Simulation summary

We ran ωB97M-V//ωB97X-D3(BJ) on the reaction CBr2⁺(g) → CBr(g) + Br⁺(g) (remark: not checked against measurements) and found that its dissociation energy at 0 K is 5.54 eV.
When the gas-phase ligand exchange Ni(tmeda)Cl2 + SiH2Cl2 → NiH(tmeda)Cl + SiHCl3 (tmeda: tetramethylethylenediamine) is calculated with PW6B95-D3(BJ)//ωB97X-D3(BJ) (remark: not checked against measurements; a ground state's spin is unsure), the 298 K reaction enthalpy is 77.9 kJ/mol.
We ran HSE06-D3(BJ)//r²SCAN+rVV10 on the reaction O-H* + InCl3 → O-InCl2* + HCl (first ligand exchange) on α-cristobalite SiO2(101) at a hydroxyl coverage of 4.9 nm⁻² (one OH per silanol Si) (computational cell spanning 1.63 nm^2) (remark: not checked against measurements) and found that its energy of adsorption of the unreacted species (exothermic taken as negative) is -1.36 eV, its reaction energy from separated reactants to separated products is -0.26 eV, its energy of the separated products relative to the separated reactants for the best site identified is -0.42 eV, its reaction energy ΔEr before product desorption, referenced to the separated reactants is -0.71 eV and its energy change on desorption of the product molecule (adsorbed → gas) is 0.45 eV.
We ran DD-RSH-CAM on a vanadium substitutional on indium in wurtzite InN (P6_3mc) (remark: a further charge may be stable; this method missed its lab check) and found that its highest stable charge state is 2 e and its lower end of the stable charge-state range is 0.00 e.
We ran r²SCAN+rVV10 on N2O on 1 ML CH3-capped Si(111) (one CH3 atop each top Si) (non-dissociative adsorption, θ = 0.87 nm⁻²) (remark: not checked against measurements; at best metastable, as a reacted form is lower in r2SCAN+rVV10) and found that its adsorption energy (negative if bound) is -0.16 eV.
We ran rev-vdW-DF2 on the reaction Mo(N(CH3)2)4* → Mo(N(CH3)2)3* + N(CH3)2* on Si-terminated tetragonal MoSi2(112) precovered with 3.6 N(CH3)2 per nm² (periodic surface cell of 1.65 square nanometres) (remark: this method missed its lab check on clean surfaces' barriers; the clean surface's value is doubtful; DFT didn't follow the whole path; it binds differently on the clean surface) and found that its TS energy shift, covered minus clean surface, gas-referenced is 2.70 eV.
When gaseous Pd(acac)⁻ (singlet, anion of: (acetylacetonato)palladium) is calculated with ωB97X-D3(BJ), the net Hirshfeld charge on the Pd atom is -0.10 e and the q_Hirshfeld(acac) is -0.90 e.
We ran RPBE//rev-vdW-DF2 on atomic H on the Si-terminated C54-TiSi2(111) surface precovered with 8.8 Si atoms/nm² (periodic surface cell of 1.36 square nanometres) (remark: the same calculation in rev-vdW-DF2 missed its lab check on clean surfaces) and found that its H2(g)-referenced formation energy is -0.12 eV and its E_ads − E_ads(clean surface), positive if weaker is 0.00 eV.
When AlMe2Cl adsorbed on bare Ge(111), with adatoms and rest atoms (2×2) (non-dissociative adsorption, θ = 0.60 nm⁻²) is calculated with HSE06-D3//r²SCAN+rVV10 (remark: the same calculation in r2SCAN+rVV10 missed its lab check; counts from the monomer, though the vapour can be largely dimers), the adsorption energy (negative if bound) is -1.30 eV.
When missing oxygen atom in amorphous In-Ga-Zn oxide with In, Ga and Zn in the atomic ratio 2:3:1 (independent structural model 6 with 174 atoms) is calculated with HISS (remark: a learned potential made the glass; not checked against measurements), the depth of the thermodynamic transition level ε(+2/0) below the CBM, using the most stable site for each charge is 0.22 eV.
When an oxygen vacancy in zircon-type HfO4Si (net magnetization 1 μB (q = -1), 0 μB (q = -2)) is calculated with HSE06 hybrid DFT (remark: one charge is never the lowest (negative U); the spin is unsure; a lower electronic state was found; such values missed their lab check), the structural relaxation energy of the q = -1 state from the atomic positions of the q = -2 state is 1.04 eV, the electron–phonon coupling strength (Huang–Rhys factor) in charge state -1, from the geometry of charge state -2 is 35, the effective mode energy in charge state -1, one-dimensional -1/-2 configuration coordinate is 23 meV, the structural relaxation energy of the q = -2 state from the atomic positions of the q = -1 state is 1.03 eV, the electron–phonon coupling strength (Huang–Rhys factor) in charge state -2, from the geometry of charge state -1 is 32 and the effective mode energy in charge state -2, one-dimensional -1/-2 configuration coordinate is 25 meV.
We ran HSE06 hybrid DFT on fluorine interstitial (F_i) in amorphous In-Ga oxide with In:Ga = 3:1 (fluoride site at q = -1, F–In bond lengths 2.25, 2.36 and 2.37 Å, EF at the CBM, referenced to ½F2) (remark: a learned potential made the glass; not checked against measurements; one site in one model) and found that its charged-state formation energy (q = -1) is -2.72 eV.
We ran r²SCAN+rVV10 on the reaction In(OCH3)3* + 3 H* (on O) → In vacancy holding 3 H + In(OCH3)3(g) at a top In atom (originally bonded to 5 O) on bare bixbyite In2O3(111) (1.78 nm² cell) (remark: not checked against measurements; a state may be metastable) and found that its energy cost of releasing the etch product from the surface into the gas phase is 5.14 eV.
When the formation of the [NbO(OH)4(H2O)]⁻ anion by H⁺ release from aqueous [NbO(OH)3(H2O)2] is calculated with ωB97M-V/SMD//B3LYP-D4 with 12 explicit outer waters plus a DLPNO-CCSD(T) correction found without them (remark: the same calculation in ωB97M-V/SMD missed its lab check; the method's mean absolute error on like measurements is 1.9 log units), the pKa (25 °C) is 7.1.
We ran r2SCAN meta-GGA on hydrogen interstitial defect in amorphous In-Ga-Zn oxide of metal composition In:Ga:Zn = 1:3:2 (average over sites) (remark: a learned potential made the glass; not checked against measurements; in r2SCAN it would probably ionise first at some sites) and found that its lowest saddle-point energy relative to the initial site for one H hop between metals, q = -1 is 0.76 eV.
We ran HSE06 hybrid DFT on an O vacancy with 2 Al in place of Hf and Zr beside it near the interface of orthorhombic Hf0.5Zr0.5O2(100) on amorphous SiO2 (0.3 Å beyond interface 1, inside orthorhombic Hf0.5Zr0.5O2) (remark: one site in one model; this method missed its lab check) and found that its isotropic 17O hyperfine splitting constant of the atom bearing the most spin density, in the +1 charge state is -47.1 MHz.
We ran r²SCAN+rVV10 on a C atom (in C3H7Cl2Si; bonded to 3 H and C) of the adsorbed product of the step N-H* + Si(nPr)Cl3 → N-Si(nPr)Cl2* + HCl on β-Si3N4 (0001) facet functionalized with NH2 at 6.0/nm² and NH at 6.0/nm² (adsorbate coverage of 0.67 per nm²) (remark: the product may have lower forms) and found that its d(C–H) is 1.09 angstrom, its C–C bond length is 1.52 angstrom and its Δz above the uppermost heavy atom of the adsorbate-free surface is 2.8 angstrom.
When CH3CH(C)OH(a) → CH3CHC(a) + OH(a) on the cobalt (0001) surface is calculated with r²SCAN+rVV10//rev-vdW-DF2 (remark: not checked against measurements), the ΔrE for separately adsorbed species is -1.12 eV.
We ran GGA-PBEsol on rock salt Al0.83Sc0.17N with compensating vacancies on 4.17% of the cation sites and compensating vacancies on 4.17% of the N sites (fully relaxed, single Al38Sc8N46 SQS) (remark: the same calculation in r2SCAN+rVV10 missed its lab check) and found that its energy above the wurtzite phase is 37.4 meV per formula unit.
When the reaction O-H* + O-Si(SiCl3)Cl2* → (O)2Si(SiCl3)Cl* + HCl (later ligand exchange; following O-H* + Si2Cl6 → O-Si(SiCl3)Cl2* + HCl; the grafted Si is bonded to one O of the surface; SiCl3 = trichlorosilyl) on a-InGaZnO4 surface, OH coverage 6.9 nm⁻² (1.16 nm² simulation cell) is calculated with r²SCAN+rVV10 (remark: this method missed its lab check on barriers; may be largely strain; one patch of a glass that a learned potential made), the activation energy is 0.34 eV, the reverse activation energy from the adsorbed products is 0.56 eV and the overall barrier height, largest energy difference between any state and a later, higher one, counting desorption is 0.47 eV.
When the reaction C4H10O3P* + H* → BuPO3H2 at a full inhibitor layer of butylphosphonic acid (bound by BuPO3H2 + OH* → PC4H10O3* + H2O; 3.3 per nm²) on amorphous HfO2 with 6.7×10¹⁴ OH/cm² (1.19 nm² periodic slab model) is calculated with transition-state theory on r²SCAN+rVV10 (remark: this method missed its lab check on layers' densities and losses; an unconfirmed saddle; one patch of a glass that a learned potential made; other bonds change too; with estimated vibrations), the Ea(forward, 250 °C) in the Arrhenius rate law is 0.78 eV, the decadic logarithm of the prefactor k0 (in s⁻¹) for the forward step at 250 °C is 13.8 and the log10 k_fwd (k_fwd in s⁻¹) at 250 °C is 6.3.
When Ru(acac)(CO)2 adsorbed on Ru(0001) precovered with 15.7 Si per nm² (1.59 nm² cell, acac: acetylacetonate) is calculated with r²SCAN+rVV10//rev-vdW-DF2 (remark: the same calculation in rev-vdW-DF2 missed its lab check on clean surfaces; the search may have missed a lower arrangement of the layer), the reaction energy to form it from solid ruthenium and gaseous CH4, H2O and H2 is 7.05 eV.
We ran r²SCAN+rVV10 on w-Al0.67Sc0.33N:(Be,O) with Be substituting 2.08% of cations and O substituting 2.08% of anions (σ = 0, monodomain, single SQS configuration, Al31Sc16BeN47O) (remark: not checked against measurements) and found that its elastic tensor component C11 is 303 GPa, its elastic tensor component C12 is 145 GPa, its elastic tensor component C13 is 129 GPa, its elastic tensor component C33 is 204 GPa and its elastic tensor component C44 is 101 GPa.
We ran r2SCAN meta-GGA on tetragonal SnO2 (P42/mnm) with 6.25% of the Sn atoms replaced by W (1.7×10²¹ cm⁻³) (periodic dopants in the neutral charge state, lattice vectors of the r2SCAN-relaxed undoped host, spin-orbit effects omitted) (remark: the same calculation in HSE06 missed its lab check; dopant states pin the Fermi level, so the carrier count is an estimate) and found that its Fermi level relative to the valence band maximum is 3.033 eV and its increase in the optical gap ΔEg,opt is 1.411 eV.
We ran r²SCAN+rVV10 on an MFM capacitor at 0 V (ferroelectric: Pca21 Hf0.5Zr0.5O2 (001), both electrodes: Cu (001)) (8 cation planes thick, ordered alloy, fcc Cu strained to fit the film, abrupt single-domain model, polarization counted from cubic fluorite, at the interface that the polarization points away from) (remark: not checked against measurements) and found that its interfacial O–Cu contact density (O in the film, Cu in the electrode) is 15.1 per nm², its minimum distance between O in the film and Cu in the electrode is 1.97 angstrom, its average O(film)–Cu(electrode) bond length is 1.98 angstrom, its interfacial Zr–Cu contact density (Zr in the film, Cu in the electrode) is 7.6 per nm², its minimum distance between Zr in the film and Cu in the electrode is 3.04 angstrom and its average Zr(film)–Cu(electrode) bond length is 3.05 angstrom.
We ran scalar-relativistic Hartree-Fock on an isolated pair of neutral O and Rb atoms (lowest electronic state found, relative to the separate atoms) (remark: not checked against measurements) and found that its interatomic potential at 1 Å is 46.54 eV, its interatomic potential at 1.1 Å is 28.56 eV, its interatomic potential at 1.2 Å is 18.07 eV, its interatomic potential at 1.3 Å is 11.87 eV, its interatomic potential at 1.4 Å is 8.046 eV and its interatomic potential at 1.5 Å is 5.448 eV.
We ran scalar-relativistic r²SCAN on an isolated pair of neutral Ne and Pd atoms (lowest electronic state found) and found that its energy of the next electron configuration found above the lowest at 0.2 Å separation is 0.57 eV, its energy of the next electron configuration found above the lowest at 0.25 Å separation is 0.26 eV, its energy of the next electron configuration found above the lowest at 0.3 Å separation is 0.40 eV, its energy of the next electron configuration found above the lowest at 0.35 Å separation is 0.64 eV, its energy of the next electron configuration found above the lowest at 2 Å separation is 0.90 eV and its energy of the next electron configuration found above the lowest at 2.2 Å separation is 0.83 eV.
When the gas-phase reaction BH3(PMe3) → BH3 + PMe3 is calculated with CCSD(T)//PBE0-D3(BJ), the bond strength as the dissociation enthalpy at T = 298 K is 156.2 kJ/mol.
We ran HSE06 hybrid DFT on a manganese substitutional on yttrium in cubic O3Y2 (lattice site of multiplicity 8 and Wyckoff letter a, bonded to 6 O, bond lengths averaging 2.28 Å) (remark: this charge state isn't settled) and found that its d_min(Mn–O), q = -1 is 2.29 angstrom and its manganese displacement from the lattice site in the -1 charge state is 0.00 angstrom.
When the reaction C-H* + SiMe3(NMe2) → C-SiMe3* + HNMe2 (ligand exchange on a hydrogen-ended surface) on diamond(111), with one H on each top C atom (0.88 nm² simulation cell) is calculated with RPBE//r²SCAN+rVV10 (remark: not checked against measurements; a structure isn't fully relaxed), the activation energy with respect to the adsorbed reactant is 4.40 eV, the TS energy vs. separated reactants is 4.67 eV, the reverse activation energy from the adsorbed products is 2.36 eV and the overall barrier height, largest energy difference between any state and a later, higher one, counting desorption is 4.67 eV.
When gaseous Al(N(CH3)2)2Cl (at 10 Pa with 100 Pa N2 as the bath gas) is calculated with unimolecular rate theory on ωB97M-V//PBE0-D3(BJ) (remark: this method missed its lab check on main-group rates), the log10 of the total unimolecular decomposition rate constant in s⁻¹ at 100 °C, one-step channels is -11.4, the log10 of the total unimolecular decomposition rate constant in s⁻¹ at 200 °C, one-step channels is -6.2, the log10 of the total unimolecular decomposition rate constant in s⁻¹ at 300 °C, one-step channels is -2.7, the log10 of the total unimolecular decomposition rate constant in s⁻¹ at 400 °C, one-step channels is -0.3 and the temperature where the summed rate of all one-step unimolecular decomposition channels equals 0.01 s⁻¹ is 325 °C.
We ran r²SCAN + defect scattering theory on a silicon vacancy in orthorhombic RhSi (Pnma) (remark: not checked against measurements; only the initial slope, as a whole at.% may add far less) and found that its isotropic average of the dilute-limit defect resistivity per at.% is 294 μΩ cm per at.%, its Δρ0,a/c in the dilute limit is 645 μΩ cm per at.%, its dilute-limit defect resistivity per at.% for current along b is 55.9 μΩ cm per at.% and its dilute-limit defect resistivity per at.% for current along c is 182 μΩ cm per at.%.